formula, space group, system, theory, remark, result
Mg2Zr3Cu, P4/mmm, -, DFT (LDA), -, computed VBM–CBM gap 0.00 eV
Ba2CaSiO5, P-42m, -, rigid-ion Morse (force field), -, V/N 17.3 Å3/atom
ordered Mg2Sn0.5Si0.5O4, I-4, -, DFT-r2SCAN, without LO-TO splitting, highest phonon wavenumber at q = 0 (without LO–TO splitting) 871 1/cm
VS2 (vanadium disulfide), R-3m, -1.6% biaxial strain in the (0001) plane, r2SCAN+rVV10, -, average DOS within approximately ±0.2 eV of the Fermi level 0.673 states/eV per atom; average band velocity magnitude at EF 3.344 10⁵ m/s
BaIr2Sb2, I4/mmm, -, DFT-HSE06, -, C33 79.98 GPa; C44 30.14 GPa; Poisson's ratio (Voigt–Reuss–Hill average) 0.283; longitudinal wave speed cL in a polycrystal 3.510 km s⁻¹; polycrystalline shear wave velocity 1.931 km s⁻¹; Debye temperature ΘD from the average sound velocity 220.3 K
TaSi, Cmcm, -, LAK, -, average DOS within approximately ±0.2 eV of the Fermi level 0.450 states/eV per atom
PdAu2Zn2, R-3m, -1% biaxial strain in the (0001) plane, DFT (LDA), -, average DOS within approximately ±0.2 eV of the Fermi level 0.219 states/eV per atom
Mg2TaN3, C2/m, -, DFT-PBEsol, -, "mean high-frequency relative permittivity 8.258; n_avg (long-wavelength limit, mean over directions) 2.874"
K2ScO6Cl, Fm-3m, -, SCAN+rVV10, -, me* 0.68 m_0
NaSr2LaSe4, P2/m, -1% biaxial strain in the (001) plane, DFT-r2SCAN, -, total energy per atom referenced to zero strain 1.445 meV/atom; mean biaxial stress (tension positive) -0.797 GPa
Ba2CaScSb2, P-4m2, -, PET-OMat-S (machine-learned potential), -, Γ-point frequency of the computational cell's topmost phonon branch 200.8 1/cm; BaCaSb–BaScSb mixing energy (P4/nmm endmembers as reference) 48.79 meV/atom
Hf2Zr3In, P4/mmm, -, PET-OMat-S (machine-learned potential), -, V/N 22.9 Å3/atom
elpasolite Cs2LiYCl6, Fm-3m, -, optB88-vdW, -, E_form -2.48 eV/atom
BaCuGe3, I4mm, -, rev-vdW-DF2, without LO-TO splitting, highest phonon wavenumber at q = 0 (without LO–TO splitting) 185 1/cm
ZnGa6SnN8, P-42m, -, DFT-r2SCAN, -, me* 0.14 m_0
ordered Rb0.5K0.5TlBr0.5Cl1.5, Pm, -, DFT-r2SCAN, -, "lowest ω_opt(Γ) (< 0 if imaginary) 25.98 1/cm; mean high-frequency relative permittivity 3.031; n_avg (long-wavelength limit, mean over directions) 1.741"